When an O atom (bonded to 3 In; 3.07 Å from the defect) at an O vacancy holding one H (charge -1; as H on metal; the missing O was bonded to 4 In; nearest metals In at 2.0 Å, In at 2.2 Å, In at 2.3 Å, In at 2.4 Å and Zn at 3.3 Å) in non-crystalline In-Zn oxide of metal composition In:Zn = 5:1 is calculated with r²SCAN (remark: not checked against measurements; a learned potential made the glass; it may ionize in a larger cell; metals trap two of the electrons, and in HSE06 such forms are almost never as stable as charge +1; without the cell's charged background, about 0.2 eV higher per unit of positive charge; with the core hole its sign may differ), the ΔE$_B$(O 1s, initial state) with respect to the pristine-film O average is -0.08 eV and the ΔE$_B$(O 1s, initial state) with respect to the same site in the defect-free cell is -0.05 eV.
We ran r²SCAN on an O atom (bonded to 1 In, 1 Ga and 1 Zn; to 3 In, 1 Ga and 1 Zn without the defect; 3.83 Å from the defect) at an O vacancy with one H 2.3 Å away (charge -1; as H on metal; the missing O was bonded to 3 In and 1 Ga; the metals nearest to the vacant site are In at 1.9 Å, In at 1.9 Å, Ga at 2.1 Å, In at 2.6 Å and Ga at 3.6 Å) in InGaZnO$_4$ in the amorphous state (remark: not checked against measurements; a learned potential made the glass; it may ionize in a larger cell; metals trap two of the electrons, and in HSE06 such forms are almost never as stable as charge +1; without the cell's charged background, about 0.2 eV higher per unit of positive charge; with the core hole its sign may differ) and found that its ΔE$_B$(O 1s, initial state) with respect to the pristine-film O average is -0.07 eV and its ΔE$_B$(O 1s, initial state) with respect to the same site in the defect-free cell is -0.16 eV.
We ran r²SCAN on an O atom (bonded to 1 In, 1 Ga and 2 Zn; 3.32 Å from the defect) at an O vacancy holding one H (charge +1; as H on metal; the missing O was bonded to 4 Zn; nearest metals Zn at 1.9 Å, Zn at 1.9 Å, Zn at 1.9 Å, Zn at 2.2 Å and Ga at 3.4 Å) in amorphous In-Ga-Zn oxide (In:Ga:Zn = 5:1:6) (remark: not checked against measurements; a learned potential made the glass; without the cell's charged background, about 0.2 eV higher per unit of positive charge; with the core hole its sign may differ) and found that its ΔE$_B$(O 1s, initial state) with respect to the pristine-film O average is 0.97 eV and its ΔE$_B$(O 1s, initial state) with respect to the same site in the defect-free cell is 0.08 eV.
When an O atom (bonded to 4 In; 3.95 Å from the defect) at an O vacancy holding two H (charge +2; as one H on metal and a hydroxyl; the missing O was bonded to 2 In and 2 Ga; nearest metals Ga at 1.8 Å, In at 2.4 Å, Ga at 2.4 Å, In at 2.4 Å and Ga at 3.4 Å) in non-crystalline In-Ga oxide of metal composition In:Ga = 3:1 is calculated with r²SCAN (remark: not checked against measurements; a learned potential made the glass; without the cell's charged background, about 0.2 eV higher per unit of positive charge; with the core hole its sign may differ), the ΔE$_B$(O 1s, initial state) with respect to the pristine-film O average is -0.30 eV and the ΔE$_B$(O 1s, initial state) with respect to the same site in the defect-free cell is -0.20 eV.
We ran r²SCAN on an O atom (bonded to 3 In and 1 Ga; 3.34 Å from the defect) at an O vacancy (charge 0; the missing O was bonded to 1 In and 2 Ga; nearest metals Ga at 1.5 Å, In at 1.6 Å, Ga at 2.6 Å, Ga at 3.3 Å and In at 3.4 Å) in non-crystalline In-Ga oxide of metal composition In:Ga = 1:1 (remark: not checked against measurements; a learned potential made the glass; with the core hole its sign may differ) and found that its ΔE$_B$(O 1s, initial state) with respect to the pristine-film O average is 0.00 eV and its ΔE$_B$(O 1s, initial state) with respect to the same site in the defect-free cell is -0.26 eV.
When an O atom (bonded to 1 In, 1 Ga and 1 Zn; 2.82 Å from the defect) at interstitial H (charge +1; as a hydroxyl; nearest metals Zn at 2.4 Å, Zn at 2.4 Å, In at 2.5 Å, In at 2.6 Å and Ga at 2.7 Å) in amorphous mixed oxide of indium, gallium and zinc in the atomic proportions 2:1:2 is calculated with r²SCAN (remark: not checked against measurements; a learned potential made the glass; without the cell's charged background, about 0.2 eV higher per unit of positive charge; with the core hole its sign may differ), the ΔE$_B$(O 1s, initial state) with respect to the pristine-film O average is -0.01 eV and the ΔE$_B$(O 1s, initial state) with respect to the same site in the defect-free cell is 0.38 eV.
When an O atom (bonded to 2 In and 2 Zn; 3.48 Å from the defect) at an O vacancy (charge +2; the missing O was bonded to 1 In and 3 Zn; nearest metals Zn at 1.9 Å, Zn at 2.3 Å, In at 2.3 Å, Zn at 2.6 Å and Zn at 2.9 Å) in amorphous In-Zn oxide (In:Zn = 1:2) is calculated with r²SCAN (remark: not checked against measurements; a learned potential made the glass; without the cell's charged background, about 0.2 eV higher per unit of positive charge; with the core hole its sign may differ), the ΔE$_B$(O 1s, initial state) with respect to the pristine-film O average is 0.24 eV and the ΔE$_B$(O 1s, initial state) with respect to the same site in the defect-free cell is 0.08 eV.
We ran r²SCAN on an O atom (bonded to 2 Ga and 2 Zn; 3.77 Å from the defect) at interstitial H (charge +1; as a hydroxyl; nearest metals Ga at 2.3 Å, Ga at 2.6 Å, Ga at 2.7 Å, Ga at 3.1 Å and Ga at 3.3 Å) in non-crystalline Ga-Zn oxide of metal composition Ga:Zn = 2:1 (remark: not checked against measurements; a learned potential made the glass; includes a lasting rearrangement of the glass; without the cell's charged background, about 0.2 eV higher per unit of positive charge; with the core hole its sign may differ) and found that its ΔE$_B$(O 1s, initial state) with respect to the pristine-film O average is 0.65 eV and its ΔE$_B$(O 1s, initial state) with respect to the same site in the defect-free cell is 0.69 eV.
We ran r²SCAN on an O atom (neighbours Ga at 1.82 Å (which has 4 O), Ga at 1.83 Å (4 O), Zn at 2.02 Å (5 O)) in amorphous Ga-Zn oxide (Ga:Zn = 5:1) (defect-free, quenched sample 3) (remark: not checked against measurements; a learned potential made the glass) and found that its ΔE$_B$(O 1s, initial state) with respect to the pristine-film O average is 0.31 eV.
When an O atom (bonded to 3 Ga and 1 Zn; to 2 Ga and 1 Zn without the defect; 3.86 Å from the defect) at interstitial H (charge +1; as a hydroxyl; nearest metals Ga at 2.4 Å, Ga at 2.4 Å, Zn at 2.5 Å, Zn at 2.6 Å and Zn at 2.9 Å) in amorphous Ga-Zn oxide (Ga:Zn = 1:1) is calculated with r²SCAN (remark: not checked against measurements; a learned potential made the glass; without the cell's charged background, about 0.2 eV higher per unit of positive charge; with the core hole its sign may differ), the ΔE$_B$(O 1s, initial state) with respect to the pristine-film O average is 1.21 eV and the ΔE$_B$(O 1s, initial state) with respect to the same site in the defect-free cell is 0.70 eV.
When an O atom (neighbours Zn at 2.02 Å (which has 4 O), In at 2.16 Å (5 O), In at 2.16 Å (6 O), In at 2.39 Å (7 O)) in amorphous mixed oxide of indium, gallium and zinc in the atomic proportions 4:1:1 (quenched structure 6, no defects) is calculated with r²SCAN (remark: not checked against measurements; a learned potential made the glass), the ΔE$_B$(O 1s, initial state) with respect to the pristine-film O average is -0.11 eV.
When an O atom (bonded to 2 In, 1 Ga and 1 Zn; 3.42 Å from the defect) at an O vacancy (charge +2; the missing O was bonded to 2 In and 1 Zn; nearest metals Zn at 2.4 Å, Zn at 2.6 Å, In at 2.7 Å, In at 3.0 Å and In at 3.1 Å) in amorphous In-Ga-Zn oxide (In:Ga:Zn = 2:1:3) is calculated with r²SCAN (remark: not checked against measurements; a learned potential made the glass; without the cell's charged background, about 0.2 eV higher per unit of positive charge; with the core hole its sign may differ), the ΔE$_B$(O 1s, initial state) with respect to the pristine-film O average is 0.17 eV and the ΔE$_B$(O 1s, initial state) with respect to the same site in the defect-free cell is 0.15 eV.
When an O atom (bonded to 4 In; 2.76 Å from the defect) at an O vacancy with one H 2.7 Å away (charge -1; as H on metal; the missing O was bonded to 3 In and 1 Zn; the metals nearest to the vacant site are In at 1.5 Å, In at 2.1 Å, Zn at 2.2 Å, In at 2.4 Å and In at 3.7 Å) in non-crystalline In-Zn oxide of metal composition In:Zn = 2:1 is calculated with r²SCAN (remark: not checked against measurements; a learned potential made the glass; it may ionize in a larger cell; metals trap two of the electrons, and in HSE06 such forms are almost never as stable as charge +1; without the cell's charged background, about 0.2 eV higher per unit of positive charge; with the core hole its sign may differ), the ΔE$_B$(O 1s, initial state) with respect to the pristine-film O average is -0.06 eV and the ΔE$_B$(O 1s, initial state) with respect to the same site in the defect-free cell is 0.00 eV.
When an O atom (bonded to 4 Zn; 3.68 Å from the defect) at an O vacancy holding one H (charge -1; as H on metal; the missing O was bonded to 1 Ga and 3 Zn; nearest metals Zn at 1.8 Å, Zn at 1.9 Å, Ga at 2.3 Å, Zn at 2.4 Å and Zn at 3.3 Å) in non-crystalline Ga-Zn oxide of metal composition Ga:Zn = 1:2 is calculated with r²SCAN (remark: not checked against measurements; a learned potential made the glass; metals trap two of the electrons, and in HSE06 such forms are almost never as stable as charge +1; includes a lasting rearrangement of the glass; without the cell's charged background, about 0.2 eV higher per unit of positive charge; with the core hole its sign may differ), the ΔE$_B$(O 1s, initial state) with respect to the pristine-film O average is -0.04 eV and the ΔE$_B$(O 1s, initial state) with respect to the same site in the defect-free cell is -0.06 eV.
We ran r²SCAN on an O atom (bonded to 3 In and 1 Zn; 3.37 Å from the defect) at an O vacancy holding one H (charge -1; as H on metal; the missing O was bonded to 3 In and 1 Zn; nearest metals In at 1.6 Å, In at 2.0 Å, Zn at 2.1 Å, In at 2.7 Å and In at 3.4 Å) in amorphous mixed oxide of indium, gallium and zinc in the atomic proportions 5:1:3 (remark: not checked against measurements; a learned potential made the glass; it may ionize in a larger cell; metals trap two of the electrons, and in HSE06 such forms are almost never as stable as charge +1; without the cell's charged background, about 0.2 eV higher per unit of positive charge; with the core hole its sign may differ) and found that its ΔE$_B$(O 1s, initial state) with respect to the pristine-film O average is 0.09 eV and its ΔE$_B$(O 1s, initial state) with respect to the same site in the defect-free cell is -0.08 eV.
We ran r²SCAN on an O atom (of a hydroxyl; neighbours Ga at 1.91 Å (which has 4 O), Zn at 2.08 Å (4 O), Zn at 2.18 Å (5 O); H at 0.971 Å; 0.97 Å from the defect) at interstitial H (charge -1; as a hydroxyl; nearest metals Ga at 2.4 Å, Zn at 2.6 Å, Zn at 2.7 Å, Zn at 2.8 Å and Zn at 2.8 Å) in non-crystalline Ga-Zn oxide of metal composition Ga:Zn = 1:5 (remark: not checked against measurements; a learned potential made the glass; metals trap two of the electrons, and in HSE06 such forms are almost never as stable as charge +1; includes a lasting rearrangement of the glass; without the cell's charged background, about 0.2 eV higher per unit of positive charge; with the core hole its sign may differ) and found that its ΔE$_B$(O 1s, initial state) with respect to the pristine-film O average is 1.06 eV and its ΔE$_B$(O 1s, initial state) with respect to the same site in the defect-free cell is 1.51 eV.